Relaxed structures from a DFT study of these cases:
- an O vacancy with added H near the interface of Si4O5N2 on Si(001)
- an O vacancy near the interface of Si4O5N2 on Si(001)

They can include metastable forms and reference structures, such as a clean host or a free molecule. Learned potentials proposed many of the starting structures, and made any amorphous part.

A periodic cell (H7N22O53Si154, charge -1), relaxed in r2SCAN:
236
Lattice="11.5491 0 0 0 11.5491 0 -0.5436 -0.5228 28.8671" pbc="T T T"
O 10.913 7.294 0.161
O 0.411 11.344 0.267
O 3.308 11.32 0.304
Si 10.319 11.418 0.503
Si 9.295 3.835 0.566
O 5.155 6.021 0.58
Si 4.575 7.531 0.646
Si 4.948 11.256 0.633
Si 2.194 3.557 0.664
Si 5.19 3.281 0.833
Si 9.473 7.451 1.02
Si 2.28 7.581 1.016
Si 1.852 11.348 1.11
Si 9.565 1.783 1.804
O 5.578 8.078 1.804
Si 5.477 5.234 2.033
Si 1.795 5.52 2.024
Si 9.56 9.586 1.962
Si 5.491 1.455 2.133
Si 1.839 1.821 2.226
Si 9.385 5.507 2.224
Si 5.548 9.662 2.28
Si 1.825 9.422 2.372
Si 7.591 1.718 3.252
Si 11.358 1.851 3.406
Si 7.395 5.599 3.411
Si 11.406 5.556 3.426
Si 7.626 9.649 3.388
Si 3.655 5.556 3.501
Si 11.348 9.45 3.513
Si 3.7 1.722 3.624
Si 3.7 9.559 3.729
Si 7.497 3.644 4.733
Si 7.51 7.603 4.706
Si 7.595 -0.069 4.815
Si 11.361 7.494 4.816
Si 11.374 11.441 4.786
Si 3.703 3.682 4.913
Si 11.382 3.696 4.855
Si 3.704 7.509 4.874
Si 3.654 11.441 5.045
Si 9.416 7.525 6.141
Si 1.75 3.678 6.234
Si 5.649 3.671 6.215
Si 9.417 3.695 6.159
Si 1.743 7.53 6.189
Si 5.649 7.551 6.182
Si 5.669 11.421 6.218
Si 9.487 11.435 6.193
Si 1.682 11.425 6.253
Si 5.652 5.621 7.547
Si 9.431 5.622 7.537
Si 1.724 9.467 7.538
Si 5.627 9.478 7.546
Si 9.454 9.472 7.506
Si 1.737 1.776 7.608
Si 5.634 1.763 7.588
Si 9.463 1.788 7.564
Si 1.752 5.621 7.573
Si 3.692 1.747 8.921
Si 7.546 1.753 8.939
Si 3.706 5.628 8.916
Si 7.542 5.626 8.944
Si 11.365 5.624 8.925
Si 3.664 9.488 8.877
Si 7.549 9.486 8.905
Si 11.368 9.481 8.903
Si 11.373 1.773 8.953
Si -0.166 -0.163 10.313
Si 3.678 -0.173 10.29
Si 7.535 -0.168 10.319
Si -0.158 3.689 10.294
Si 3.698 3.672 10.263
Si 7.532 3.677 10.272
Si -0.162 7.581 10.271
Si 3.674 7.586 10.262
Si 7.543 7.579 10.276
Si 9.449 3.639 11.612
Si 1.785 3.651 11.632
Si 5.613 3.682 11.626
Si 1.762 7.554 11.646
Si 9.473 7.606 11.62
Si 5.6 7.653 11.607
Si 1.777 -0.174 11.681
Si 5.583 -0.169 11.668
Si 9.465 -0.16 11.684
Si 9.494 5.614 12.831
Si 5.558 5.69 12.848
Si 5.577 1.756 13.014
Si 1.768 5.584 12.955
Si 1.765 1.749 13.056
Si 9.451 1.755 13.055
Si 1.82 9.456 13.064
Si 5.634 9.512 13.115
Si 9.457 9.488 13.079
Si 7.536 5.766 14.05
Si -0.201 5.437 14.245
Si 3.708 5.672 14.308
Si -0.173 1.699 14.434
Si 7.494 1.726 14.393
Si 3.694 1.809 14.435
Si -0.134 9.421 14.393
Si 3.721 9.456 14.522
Si 7.574 9.602 14.539
Si 7.344 3.863 15.307
Si -0.078 7.365 15.516
Si 7.566 7.518 15.618
Si 3.638 3.801 15.745
Si -0.192 -0.242 15.809
Si 3.747 -0.104 15.813
Si -0.239 3.607 15.815
Si 3.753 7.476 15.873
Si 7.629 -0.031 16.059
Si 9.1 3.816 16.745
Si 5.639 4.446 16.809
Si 9.56 7.087 16.764
Si 5.793 6.785 16.941
Si 1.712 6.862 16.909
Si 1.749 0.178 17.007
Si 1.713 4.382 17.014
H 1.724 1.675 17.066
Si 5.587 -0.042 17.308
N 9.373 5.39 17.445
Si 9.672 -0.055 17.466
O 8.32 2.764 17.819
O 1.355 7.817 18.235
O 5.369 10.121 18.24
N 5.651 1.345 18.444
O 6.049 3.958 18.373
O 1.944 3.727 18.533
O 6.27 6.975 18.525
N 9.796 7.617 18.465
O 9.483 10.22 18.482
O 10.218 1.097 18.551
Si 6.904 2.601 18.616
Si 9.585 6.026 18.955
Si 1.834 -0.048 19.334
Si 9.384 8.942 19.451
N 3.546 -0.095 19.634
H 11.079 5.558 19.57
O 3.398 8.68 19.577
Si 4.419 9.952 19.562
Si 1.79 8.404 19.658
Si 4.529 1.331 19.789
N 1.024 1.489 19.946
Si 7.091 7.073 19.904
Si 10.847 1.319 20.038
Si 1.901 3.026 19.985
N 7.795 8.654 20.043
N 1.159 10.001 20.042
O 7.397 2.324 20.13
N 8.442 5.891 20.161
N 3.458 2.543 20.566
O 1.314 7.123 20.678
O 7.535 -0.302 20.814
O 10.362 9.034 20.798
O 5.395 9.694 20.832
O 10.595 0.009 20.947
O 10.132 2.516 20.892
O 1.225 4.308 20.901
Si 0.444 5.748 20.896
H 6.114 6.833 20.964
Si 6.999 9.745 21.085
Si 7.028 1.187 21.243
Si -0.106 10.207 21.193
N 5.346 1.174 21.352
Si 8.969 5.635 21.771
N 10.712 5.875 22.032
H 2.865 0.546 22.086
Si 3.854 1.625 22.073
Si 9.241 2.658 22.268
O 8.604 4.144 22.252
O 7.988 1.638 22.467
O 8.072 6.708 22.565
O 7.307 9.283 22.62
O 0.559 10.374 22.67
Si 7.211 7.832 23.34
O 5.629 7.436 23.372
O 3.931 2.061 23.643
O 10.18 2.449 23.555
Si 10.939 6.17 23.741
H 1.04 4.558 23.844
O 10.809 7.753 24.069
Si 1.015 10.9 24.165
N 0.842 5.446 24.293
O 3.223 8.105 24.327
O 2.523 -0.063 24.368
H 7.068 4.373 24.35
O 9.613 5.545 24.445
O 0.061 0.567 24.616
Si 4.698 7.523 24.697
Si 3.584 1.051 24.919
Si 10.492 1.677 24.944
N 7.827 7.76 24.931
N 0.874 9.496 25.125
N 7.091 4.965 25.168
Si 8.362 6.095 25.335
Si 10.902 8.769 25.349
O 4.921 0.285 25.411
O 4.588 6.039 25.378
O 9.785 9.927 25.417
Si 2.192 8.512 25.537
O 9.213 0.931 25.597
N 5.371 8.634 25.821
O 11.018 2.804 25.959
Si 1.337 5.546 25.963
Si 7.05 8.845 26.05
N 7.271 10.564 26.021
O 3.023 1.958 26.131
Si 5.718 5.152 26.177
O 1.787 7.079 26.174
Si 8.899 11.025 26.247
O 2.467 4.468 26.378
O 2.951 9.384 26.649
Si 5.929 -0.07 26.658
O 10.873 7.918 26.714
N 5.088 3.679 26.791
N 8.864 6.165 26.947
Si 3.395 3.292 27.022
N -0.005 5.259 27.003
Si 4.445 9.111 27.179
O 6.49 1.312 27.29
Si -0.397 3.616 27.352
O 6.293 6.051 27.409
Si 10.454 6.515 27.432
O 7.45 8.39 27.56
O 9.236 11.012 27.829
Si 6.071 2.759 27.938
N 5.096 10.547 27.875
Si 7.623 6.803 27.967
O 0.727 2.839 28.193
O 4.359 7.879 28.199
O 9.87 3.58 28.291
O 7.427 3.46 28.468
H 1.221 7.298 28.524
N 3.186 2.989 28.726

A periodic cell (H7N22O53Si154, net moment 1 μB), relaxed in r2SCAN:
236
Lattice="11.5491 0 0 0 11.5491 0 -0.5436 -0.5228 28.8671" pbc="T T T"
O 10.921 7.294 0.142
O 0.405 11.347 0.299
O 3.31 11.32 0.324
Si 10.31 11.409 0.497
Si 2.199 3.557 0.647
Si 9.303 3.839 0.56
O 5.155 6.024 0.59
Si 4.953 11.251 0.623
Si 4.576 7.534 0.653
Si 5.195 3.284 0.816
Si 9.481 7.442 0.993
Si 2.276 7.585 1.01
Si 1.853 11.348 1.12
Si 9.568 1.784 1.804
O 5.555 8.069 1.842
Si 5.477 5.232 2.032
Si 1.799 5.523 2.018
Si 9.562 9.572 1.957
Si 5.49 1.459 2.129
Si 1.845 1.826 2.228
Si 9.389 5.512 2.22
Si 5.541 9.662 2.285
Si 1.825 9.419 2.377
Si 7.59 1.719 3.256
Si 11.36 1.856 3.407
Si 7.399 5.601 3.409
Si 11.411 5.554 3.425
Si 7.625 9.648 3.385
Si 3.655 5.558 3.503
Si 11.346 9.451 3.513
Si 3.703 1.722 3.628
Si 3.695 9.565 3.739
Si 7.505 3.647 4.729
Si 7.506 7.605 4.7
Si 7.59 -0.069 4.812
Si 11.362 7.494 4.811
Si 11.37 11.446 4.782
Si 3.705 3.684 4.914
Si 11.386 3.698 4.858
Si 3.704 7.511 4.872
Si 3.647 11.447 5.051
Si 9.413 7.529 6.134
Si 9.482 -0.108 6.189
Si 1.753 3.679 6.238
Si 5.653 3.67 6.212
Si 9.421 3.698 6.16
Si 1.742 7.531 6.187
Si 5.649 7.553 6.181
Si 5.666 11.424 6.218
Si 1.673 -0.114 6.256
Si 9.425 5.627 7.539
Si 1.715 9.473 7.536
Si 5.627 9.479 7.548
Si 9.451 9.477 7.507
Si 1.732 1.78 7.62
Si 5.638 1.765 7.592
Si 9.46 1.791 7.568
Si 1.752 5.626 7.579
Si 5.658 5.625 7.55
Si 3.695 1.752 8.924
Si 7.546 1.76 8.947
Si 3.708 5.631 8.914
Si 11.359 5.631 8.925
Si 3.659 9.493 8.868
Si 7.546 9.488 8.909
Si 11.362 9.485 8.904
Si 11.365 1.78 8.961
Si 7.541 5.63 8.95
Si -0.171 -0.161 10.315
Si 3.679 -0.173 10.283
Si 7.535 -0.162 10.322
Si -0.176 3.698 10.297
Si 3.701 3.678 10.263
Si 7.53 3.684 10.28
Si -0.17 7.587 10.273
Si 3.673 7.595 10.253
Si 7.539 7.583 10.283
Si 1.777 3.654 11.623
Si 5.612 3.69 11.64
Si 9.439 3.656 11.632
Si 1.756 7.561 11.647
Si 9.469 7.609 11.636
Si 5.593 7.659 11.616
Si 1.778 -0.167 11.675
Si 5.582 -0.169 11.671
Si 9.461 -0.158 11.694
Si 1.76 5.581 12.944
Si 9.468 5.628 12.866
Si 5.554 5.701 12.865
Si 5.572 1.754 13.018
Si 1.762 1.755 13.052
Si 9.444 1.764 13.061
Si 1.818 9.471 13.065
Si 5.641 9.515 13.128
Si 9.45 9.489 13.092
Si 7.514 5.804 14.097
Si -0.203 5.434 14.239
Si 3.689 5.67 14.295
Si -0.171 1.699 14.426
Si 7.481 1.722 14.392
Si 3.686 1.82 14.44
Si -0.132 9.436 14.39
Si 3.72 9.473 14.517
Si 7.572 9.589 14.562
Si 7.324 3.859 15.294
Si 0.003 7.37 15.496
Si 7.611 7.533 15.714
Si -0.181 -0.234 15.815
Si 3.737 -0.093 15.819
Si -0.234 3.602 15.814
Si 3.641 3.819 15.755
Si 3.758 7.48 15.834
Si 7.622 -0.021 16.07
Si 9.094 3.805 16.718
Si 5.646 4.489 16.826
Si 9.687 7.068 16.776
Si 1.751 6.877 16.948
Si 1.749 0.182 17.03
H 1.733 1.681 17.036
Si 5.734 6.856 16.999
Si 1.723 4.37 17.057
Si 5.577 -0.023 17.32
N 9.401 5.365 17.387
Si 9.677 -0.067 17.485
O 8.311 2.758 17.785
O 1.371 7.832 18.24
O 5.354 10.139 18.226
N 5.638 1.372 18.43
O 6.071 3.981 18.369
O 9.499 10.182 18.447
O 10.223 1.093 18.544
N 9.749 7.559 18.472
Si 6.907 2.606 18.617
O 1.956 3.713 18.55
O 5.776 7.132 18.629
Si 8.844 6.132 18.759
Si 1.825 -0.041 19.367
Si 9.35 8.906 19.438
H -0.236 5.6 19.461
N 3.543 -0.082 19.62
O 3.383 8.706 19.575
Si 4.412 9.958 19.562
Si 1.785 8.397 19.698
Si 4.525 1.341 19.795
Si 6.918 7.09 19.836
Si 10.845 1.326 20.046
N 1.022 1.496 19.955
Si 1.9 3.047 20.035
N 7.743 8.645 19.994
N 1.143 10.008 20.049
O 7.411 2.311 20.115
N 8.248 5.76 20.236
N 3.464 2.541 20.578
O 1.343 7.15 20.716
O 7.54 -0.311 20.792
Si 0.422 5.742 20.77
O 10.324 9.04 20.781
O 5.386 9.722 20.831
O 10.575 0.01 20.936
O 10.123 2.517 20.889
O 1.277 4.305 20.955
H 6.038 6.926 20.995
Si 6.994 9.737 21.069
Si 7.042 1.175 21.237
Si -0.137 10.202 21.189
N 5.359 1.176 21.343
Si 8.97 5.603 21.768
N 10.711 5.866 21.982
H 2.887 0.536 22.089
Si 3.87 1.622 22.078
Si 9.253 2.645 22.282
O 8.624 4.125 22.328
O 7.998 1.62 22.461
O 8.106 6.693 22.594
O 7.32 9.272 22.6
O 0.524 10.38 22.673
Si 7.23 7.823 23.325
O 5.643 7.436 23.375
O 10.209 2.389 23.547
O 3.946 2.049 23.652
H 1.292 4.784 23.683
Si 10.952 6.172 23.679
O 10.791 7.762 24.019
Si 1.018 10.88 24.164
H 7.078 4.387 24.325
N 0.852 5.472 24.279
O 3.23 8.09 24.336
O 2.529 -0.083 24.361
O 9.661 5.551 24.462
O 0.08 0.539 24.669
Si 4.708 7.514 24.692
Si 3.587 1.031 24.914
Si 10.503 1.651 24.949
N 7.835 7.757 24.929
N 0.882 9.469 25.114
N 7.112 4.955 25.16
Si 8.386 6.091 25.311
Si 10.902 8.749 25.31
O 4.925 0.268 25.415
O 4.601 6.027 25.371
O 9.792 9.915 25.417
Si 2.197 8.491 25.543
O 9.215 0.918 25.605
N 5.376 8.621 25.827
Si 1.344 5.541 25.939
O 11.003 2.786 25.97
Si 7.057 8.831 26.045
N 7.276 10.552 26.028
O 3.035 1.935 26.138
Si 5.736 5.144 26.16
O 1.818 7.062 26.211
Si 8.906 11.009 26.238
O 2.47 4.454 26.36
Si 5.936 -0.08 26.653
O 10.879 7.895 26.678
O 2.952 9.373 26.658
N 5.098 3.67 26.783
N 8.866 6.149 26.939
Si 3.402 3.284 27
N 0.006 5.25 26.991
Si 4.449 9.104 27.175
O 6.494 1.299 27.3
Si -0.393 3.614 27.341
O 6.292 6.03 27.414
Si 10.458 6.504 27.406
O 7.451 8.378 27.562
O 9.237 10.997 27.831
Si 6.08 2.755 27.921
Si 7.626 6.789 27.946
N 5.098 10.543 27.879
O 0.721 2.828 28.197
O 4.379 7.894 28.226
O 9.89 3.598 28.313
O 7.432 3.447 28.476
H 1.213 7.308 28.522
N 3.191 2.993 28.719

A periodic cell (H7N22O53Si154, charge -1), relaxed in r2SCAN:
236
Lattice="11.5491 0 0 0 11.5491 0 -0.5436 -0.5228 28.8671" pbc="T T T"
O 10.914 7.29 0.121
O 0.403 11.345 0.303
O 3.309 11.321 0.333
Si 10.306 11.407 0.49
Si 2.194 3.565 0.647
Si 9.303 3.839 0.556
O 5.158 6.027 0.596
Si 4.952 11.253 0.626
Si 4.574 7.536 0.655
Si 5.191 3.29 0.816
Si 9.479 7.438 0.976
Si 2.274 7.585 1.012
Si 1.85 11.349 1.125
Si 9.567 1.783 1.802
O 5.549 8.07 1.849
Si 5.478 5.234 2.038
Si 1.797 5.525 2.026
Si 9.563 9.565 1.952
Si 5.488 1.463 2.129
Si 1.843 1.829 2.229
Si 9.391 5.514 2.217
Si 5.54 9.663 2.29
Si 1.825 9.419 2.381
Si 7.589 1.717 3.259
Si 11.358 1.853 3.409
Si 7.403 5.599 3.413
Si 11.409 5.554 3.431
Si 7.627 9.644 3.387
Si 3.656 5.557 3.509
Si 11.345 9.448 3.514
Si 3.702 1.722 3.63
Si 3.695 9.563 3.744
Si 7.506 3.644 4.735
Si 7.507 7.602 4.707
Si 7.59 -0.072 4.816
Si 11.364 7.493 4.818
Si 11.371 11.442 4.785
Si 3.706 3.681 4.92
Si 11.386 3.695 4.862
Si 3.706 7.509 4.88
Si 3.648 11.446 5.055
Si 9.416 7.526 6.142
Si 9.485 -0.112 6.194
Si 1.754 3.675 6.245
Si 5.653 3.665 6.22
Si 9.423 3.693 6.168
Si 1.744 7.529 6.196
Si 5.65 7.549 6.19
Si 5.666 11.42 6.226
Si 1.675 11.43 6.261
Si 9.428 5.622 7.547
Si 1.721 9.47 7.548
Si 9.455 9.473 7.515
Si 1.735 1.773 7.626
Si 5.636 1.759 7.603
Si 9.465 1.785 7.577
Si 1.754 5.621 7.588
Si 5.658 5.619 7.56
Si 5.628 9.475 7.561
Si 3.693 1.744 8.94
Si 3.708 5.625 8.928
Si 11.362 5.624 8.937
Si 3.663 9.489 8.888
Si 7.551 9.484 8.919
Si 11.366 9.479 8.914
Si 7.549 1.751 8.953
Si 11.373 1.771 8.971
Si 7.544 5.623 8.957
Si -0.164 -0.169 10.328
Si 3.68 -0.178 10.31
Si 7.543 -0.167 10.334
Si -0.167 3.688 10.308
Si 3.697 3.672 10.28
Si 7.535 3.675 10.285
Si -0.165 7.581 10.284
Si 3.673 7.586 10.272
Si 7.546 7.575 10.289
Si 9.445 3.637 11.634
Si 5.617 3.682 11.645
Si 9.473 7.597 11.645
Si 5.602 7.652 11.624
Si 1.774 -0.183 11.705
Si 5.595 -0.168 11.69
Si 9.469 -0.164 11.708
Si 1.778 3.651 11.652
Si 1.755 7.549 11.67
Si 9.495 5.604 12.862
Si 5.565 5.691 12.868
Si 5.591 1.759 13.04
Si 1.759 5.579 12.984
Si 1.758 1.745 13.075
Si 9.457 1.756 13.08
Si 1.809 9.449 13.101
Si 5.643 9.508 13.137
Si 9.458 9.48 13.1
Si 7.541 5.773 14.079
Si -0.21 5.42 14.281
Si 3.71 5.668 14.309
Si 7.502 1.733 14.424
Si 3.692 1.811 14.443
Si -0.148 9.388 14.429
Si -0.17 1.7 14.466
Si 3.729 9.452 14.535
Si 7.577 9.589 14.564
Si 7.379 3.872 15.345
Si -0.117 7.332 15.573
Si 3.618 3.808 15.745
Si 7.595 7.511 15.667
Si -0.199 -0.258 15.82
Si 3.734 -0.104 15.819
Si -0.236 3.599 15.879
Si 3.747 7.467 15.869
Si 7.608 -0.028 16.089
Si 9.109 3.844 16.837
Si 5.625 4.444 16.803
Si 9.553 7.016 16.91
Si 1.738 0.166 17.012
H 1.703 1.661 16.978
Si 5.779 6.798 16.954
Si 1.714 6.876 16.956
Si 1.741 4.401 17.109
Si 5.552 -0.041 17.346
Si 9.661 -0.077 17.496
N 9.429 5.369 17.553
O 8.284 2.738 17.816
O 1.424 7.984 18.14
O 5.312 10.115 18.239
O 6.023 3.957 18.356
N 5.615 1.35 18.455
O 2.121 3.568 18.481
O 6.213 6.98 18.526
N 9.833 7.593 18.521
O 9.458 10.184 18.459
O 10.195 1.08 18.556
Si 6.873 2.601 18.634
H 0.908 5.637 18.944
Si 9.788 5.953 19.153
Si 1.796 -0.036 19.347
Si 9.374 8.913 19.467
N 3.512 -0.086 19.633
O 3.354 8.697 19.64
Si 4.375 9.952 19.589
Si 1.728 8.421 19.669
Si 4.488 1.339 19.816
N 0.991 1.476 19.925
Si 7.083 7.053 19.901
Si 1.858 3.027 19.999
N 7.763 8.657 20.01
N 1.104 10.039 20.021
Si 10.82 1.32 20.057
O 7.352 2.333 20.145
N 8.379 5.899 20.145
Si 0.267 5.722 20.398
N 3.416 2.53 20.611
O 1.152 7.229 20.637
O 7.517 -0.294 20.804
O 1.073 4.229 20.809
O 10.305 9.07 20.829
O 5.38 9.722 20.836
O 10.073 2.506 20.88
H 6.073 6.886 20.949
O 10.564 0.024 20.98
Si 6.989 9.744 21.065
Si -0.137 10.215 21.199
Si 7.002 1.185 21.258
N 5.319 1.167 21.368
Si 8.972 5.632 21.735
N 10.694 5.858 21.947
H 2.853 0.522 22.124
Si 3.826 1.618 22.094
Si 9.208 2.674 22.267
O 8.561 4.146 22.266
O 7.959 1.639 22.478
O 8.047 6.667 22.593
O 7.304 9.276 22.601
O 0.555 10.377 22.671
Si 7.209 7.824 23.315
O 5.615 7.454 23.371
O 10.154 2.427 23.549
H 1.469 5.073 23.592
Si 10.951 6.174 23.611
O 3.916 2.053 23.669
O 10.77 7.773 23.984
Si 1.007 10.882 24.164
H 7.057 4.412 24.294
N 0.843 5.485 24.272
O 3.209 8.092 24.349
O 2.514 -0.083 24.401
O 9.675 5.564 24.458
O 0.052 0.546 24.629
Si 4.692 7.522 24.691
Si 3.572 1.037 24.93
Si 10.479 1.661 24.923
N 7.817 7.758 24.922
N 7.108 4.954 25.146
N 0.864 9.472 25.123
Si 8.387 6.092 25.284
Si 10.884 8.74 25.279
O 4.916 0.278 25.426
O 4.595 6.03 25.366
O 9.777 9.911 25.408
O 9.202 0.918 25.598
Si 2.176 8.493 25.557
N 5.362 8.626 25.83
Si 1.333 5.547 25.92
O 10.998 2.765 25.972
Si 7.047 8.832 26.038
N 7.267 10.553 26.032
Si 5.734 5.146 26.147
O 3.027 1.938 26.161
O 1.822 7.062 26.237
Si 8.9 11.009 26.229
O 2.466 4.466 26.364
Si 5.931 -0.077 26.656
O 10.863 7.887 26.653
O 2.938 9.377 26.67
N 5.093 3.675 26.782
N 8.851 6.144 26.923
Si 3.394 3.297 27.001
N -0.007 5.245 26.968
Si 4.438 9.109 27.176
O 6.49 1.301 27.309
Si -0.399 3.611 27.326
O 6.281 6.028 27.409
Si 10.445 6.498 27.379
O 7.443 8.376 27.556
O 9.238 10.997 27.824
Si 6.074 2.76 27.918
Si 7.619 6.786 27.93
N 5.092 10.546 27.883
O 0.716 2.839 28.199
O 4.377 7.901 28.234
O 9.886 3.595 28.306
O 7.426 3.45 28.481
H 1.205 7.305 28.527
N 3.186 3.007 28.725

A periodic cell (H7N22O53Si154, net moment 1 μB), relaxed in r2SCAN:
236
Lattice="11.5491 0 0 0 11.5491 0 -0.5436 -0.5228 28.8671" pbc="T T T"
O 10.91 7.284 0.141
O 0.397 11.348 0.298
O 3.305 11.324 0.323
Si 10.303 11.414 0.497
Si 2.192 3.563 0.648
Si 9.295 3.841 0.554
O 5.157 6.027 0.589
Si 4.947 11.254 0.624
Si 4.575 7.535 0.652
Si 5.186 3.287 0.812
Si 9.47 7.441 0.988
Si 2.273 7.586 1.005
Si 1.847 11.351 1.119
Si 9.56 1.788 1.802
O 5.546 8.069 1.848
Si 5.472 5.233 2.032
Si 1.792 5.526 2.019
Si 9.554 9.572 1.953
Si 5.482 1.463 2.127
Si 1.838 1.828 2.227
Si 9.381 5.511 2.217
Si 5.534 9.663 2.287
Si 1.819 9.419 2.373
Si 7.582 1.719 3.256
Si 11.351 1.856 3.405
Si 7.392 5.598 3.41
Si 11.402 5.554 3.423
Si 7.618 9.647 3.385
Si 3.649 5.557 3.502
Si 11.339 9.449 3.509
Si 3.696 1.722 3.627
Si 3.687 9.565 3.738
Si 7.496 3.644 4.731
Si 7.497 7.603 4.699
Si 7.581 -0.07 4.813
Si 11.353 7.493 4.809
Si 11.361 11.445 4.778
Si 3.697 3.683 4.913
Si 11.376 3.698 4.856
Si 3.697 7.509 4.871
Si 3.639 11.447 5.05
Si 9.405 7.526 6.133
Si 9.475 -0.11 6.189
Si 1.743 3.677 6.235
Si 5.642 3.666 6.214
Si 9.412 3.695 6.161
Si 1.733 7.527 6.183
Si 5.639 7.549 6.181
Si 5.656 11.422 6.22
Si 1.664 11.432 6.253
Si 9.416 5.624 7.539
Si 1.705 9.468 7.53
Si 5.615 9.475 7.548
Si 9.441 9.473 7.506
Si 1.722 1.777 7.615
Si 5.624 1.761 7.596
Si 9.451 1.788 7.571
Si 1.742 5.622 7.577
Si 5.647 5.62 7.551
Si 3.678 1.748 8.927
Si 7.535 1.755 8.949
Si 3.697 5.625 8.915
Si 7.531 5.625 8.95
Si 11.351 5.626 8.925
Si 3.645 9.486 8.866
Si 7.536 9.483 8.908
Si 11.354 9.478 8.9
Si 11.361 1.775 8.961
Si -0.179 -0.17 10.311
Si 3.653 -0.181 10.282
Si 7.521 -0.169 10.321
Si -0.179 3.693 10.296
Si 3.687 3.674 10.269
Si 7.521 3.679 10.282
Si -0.178 7.581 10.272
Si 3.658 7.588 10.252
Si 7.53 7.577 10.281
Si 9.436 3.646 11.627
Si 1.766 3.655 11.638
Si 5.602 3.682 11.643
Si 9.46 7.602 11.632
Si 5.58 7.652 11.61
Si 1.758 -0.183 11.688
Si 5.558 -0.178 11.659
Si 9.454 -0.167 11.685
Si 1.745 7.553 11.653
Si 9.479 5.617 12.856
Si 5.545 5.698 12.866
Si 5.558 1.738 13.012
Si 1.751 5.584 12.965
Si 1.743 1.748 13.056
Si 9.44 1.752 13.052
Si 1.796 9.449 13.085
Si 5.612 9.509 13.116
Si 9.446 9.484 13.085
Si 7.523 5.784 14.072
Si -0.213 5.445 14.264
Si 3.687 5.674 14.313
Si -0.187 1.697 14.436
Si 7.476 1.688 14.373
Si 3.67 1.808 14.434
Si -0.156 9.401 14.414
Si 3.706 9.454 14.531
Si 7.551 9.605 14.525
Si 7.295 3.827 15.249
Si -0.12 7.355 15.575
Si 7.556 7.553 15.646
Si 3.608 3.805 15.747
Si -0.181 -0.247 15.808
Si 3.734 -0.101 15.815
Si -0.271 3.602 15.826
Si 3.724 7.47 15.881
Si 7.629 -0.045 16.069
Si 9.034 3.799 16.696
Si 5.624 4.449 16.794
Si 9.51 7.03 16.846
Si 1.748 0.172 17.026
H 1.724 1.671 17.03
Si 5.765 6.807 16.956
Si 1.691 6.871 16.975
Si 1.694 4.362 17.064
Si 5.582 -0.029 17.303
N 9.173 5.372 17.365
Si 9.696 -0.143 17.491
O 8.297 2.711 17.754
O 5.38 10.126 18.204
O 6.06 3.96 18.335
O 1.395 7.794 18.31
N 5.642 1.356 18.424
O 9.593 10.054 18.4
O 1.953 3.688 18.545
O 6.195 7.002 18.533
N 9.832 7.428 18.536
O 10.198 1.015 18.571
Si 6.902 2.594 18.599
Si 9.513 5.778 18.975
Si 1.845 -0.049 19.363
H 10.473 4.767 19.493
Si 9.448 8.816 19.451
N 3.564 -0.089 19.609
O 3.452 8.692 19.559
Si 4.453 9.966 19.55
Si 1.855 8.398 19.737
Si 4.53 1.341 19.788
Si 7.051 7.091 19.91
N 1.021 1.477 19.954
Si 1.889 3.037 20.034
N 7.827 8.651 20.005
Si 10.846 1.274 20.056
O 7.403 2.333 20.106
N 8.295 5.866 20.148
N 1.203 10.003 20.063
N 3.458 2.531 20.576
O 7.578 -0.282 20.779
Si 0.483 5.812 20.774
O 1.458 7.206 20.832
O 10.412 8.98 20.793
O 5.448 9.732 20.802
O 10.122 2.461 20.896
O 1.258 4.305 20.942
O 10.601 -0.044 20.951
H 6.049 6.969 20.969
Si 7.055 9.758 21.05
Si 7.045 1.194 21.227
Si -0.081 10.169 21.201
N 5.364 1.176 21.335
Si 8.96 5.639 21.72
N 10.709 5.902 21.965
H 2.903 0.515 22.088
Si 3.873 1.614 22.073
O 8.628 4.146 22.24
Si 9.245 2.659 22.269
O 7.98 1.651 22.464
O 8.073 6.698 22.564
O 7.348 9.29 22.589
O 0.571 10.352 22.681
Si 7.226 7.843 23.314
O 5.634 7.475 23.363
O 3.945 2.049 23.645
O 10.179 2.436 23.557
H 1.219 4.731 23.697
Si 10.94 6.187 23.667
O 10.794 7.771 24.034
Si 1.02 10.885 24.17
H 7.062 4.395 24.312
N 0.838 5.476 24.265
O 3.222 8.111 24.337
O 2.527 -0.073 24.375
O 9.64 5.56 24.433
O 0.062 0.55 24.621
Si 4.702 7.534 24.684
Si 3.587 1.041 24.915
Si 10.495 1.664 24.937
N 7.829 7.765 24.917
N 7.101 4.962 25.148
N 0.875 9.488 25.139
Si 8.376 6.097 25.299
Si 10.899 8.759 25.325
O 4.923 0.278 25.416
O 4.597 6.042 25.355
O 9.785 9.921 25.421
Si 2.19 8.501 25.549
O 9.213 0.927 25.601
N 5.373 8.632 25.826
Si 1.33 5.544 25.926
O 11.016 2.782 25.966
Si 7.055 8.841 26.038
N 7.272 10.562 26.026
O 3.031 1.947 26.134
Si 5.726 5.154 26.148
O 1.801 7.066 26.196
Si 8.901 11.021 26.239
O 2.46 4.461 26.352
Si 5.933 -0.072 26.654
O 10.87 7.905 26.692
O 2.949 9.367 26.672
N 5.088 3.683 26.779
N 8.859 6.153 26.926
Si 3.393 3.296 26.997
N -0.005 5.251 26.983
Si 4.45 9.108 27.178
O 6.489 1.31 27.298
Si -0.399 3.615 27.336
O 6.285 6.04 27.401
Si 10.45 6.505 27.403
O 7.454 8.384 27.552
O 9.23 11.011 27.831
Si 6.07 2.765 27.917
Si 7.621 6.793 27.936
N 5.096 10.549 27.88
O 0.711 2.834 28.202
O 4.389 7.896 28.229
O 9.875 3.592 28.296
O 7.419 3.46 28.477
H 1.207 7.303 28.517
N 3.182 3.003 28.716
